## La2ScPt3Sn4 (space group P-4m2, No. 115), tin-119 Mössbauer spectra
r²SCAN results
average Mössbauer isomer shift (IS) referenced to CaSnO3 or SnO2: 1.67 mm/s

## IrInSn3 (space group Pmma, No. 51), tin-119 Mössbauer spectra
r²SCAN results
average Mössbauer isomer shift (IS) referenced to CaSnO3 or SnO2: 2.05 mm/s

## Pd3AuSn6 (space group R-3m), 119Sn Mössbauer spectrum
r²SCAN results
average Mössbauer isomer shift (IS) referenced to CaSnO3 or SnO2: 2.18 mm/s

## NbV3Sn2C2 (space group P3m1, No. 156), tin-119 Mössbauer spectra
r²SCAN results
average Mössbauer isomer shift (IS) referenced to CaSnO3 or SnO2: 2.01 mm/s

## Mg2NiIr3Sn4 (space group P-4m2, No. 115), tin-119 Mössbauer spectra
r²SCAN results
average Mössbauer isomer shift (IS) referenced to CaSnO3 or SnO2: 1.52 mm/s

## Sn2(BF4)F3 (space group Pnma, No. 62), tin-119 Mössbauer spectra
r2SCAN+rVV10 results
average Mössbauer isomer shift (IS) referenced to CaSnO3 or SnO2: 3.65 mm/s

## In2Sn3Br8 (space group C2/m, No. 12), tin-119 Mössbauer spectra
r2SCAN+rVV10 results
average Mössbauer isomer shift (IS) referenced to CaSnO3 or SnO2: 4.04 mm/s

## Rh4Sn3Bi (space group Pm, No. 6), tin-119 Mössbauer spectra
r²SCAN results
average Mössbauer isomer shift (IS) referenced to CaSnO3 or SnO2: 1.75 mm/s

## Ba2YSn2F11 (space group P32, No. 145), tin-119 Mössbauer spectra
r²SCAN results
average Mössbauer isomer shift (IS) referenced to CaSnO3 or SnO2: 3.41 mm/s

## CaAgSn (space group Imm2), 119Sn Mössbauer spectrum
r²SCAN results
average Mössbauer isomer shift (IS) referenced to CaSnO3 or SnO2: 1.87 mm/s

## Mg3Sn4 (space group R-3m), 119Sn Mössbauer spectrum
r²SCAN results
average Mössbauer isomer shift (IS) referenced to CaSnO3 or SnO2: 2.61 mm/s

## La4Fe2Sn5 (space group P-1, No. 2), tin-119 Mössbauer spectra
r²SCAN results
average Mössbauer isomer shift (IS) referenced to CaSnO3 or SnO2: 1.93 mm/s

## Sr2Rh3IrSn4 (space group P-4m2, No. 115), tin-119 Mössbauer spectra
r²SCAN results
average Mössbauer isomer shift (IS) referenced to CaSnO3 or SnO2: 1.70 mm/s

## AgSn4(PO4)6 (space group P-1, No. 2), tin-119 Mössbauer spectra
r²SCAN results
average Mössbauer isomer shift (IS) referenced to CaSnO3 or SnO2: -0.29 mm/s

## Sr2Pt4ZnSn3 (space group P-4m2, No. 115), tin-119 Mössbauer spectra
r²SCAN results
average Mössbauer isomer shift (IS) referenced to CaSnO3 or SnO2: 1.66 mm/s

## Mg7Sn5 (space group C2/m, No. 12), tin-119 Mössbauer spectra
r²SCAN results
average Mössbauer isomer shift (IS) referenced to CaSnO3 or SnO2: 2.11 mm/s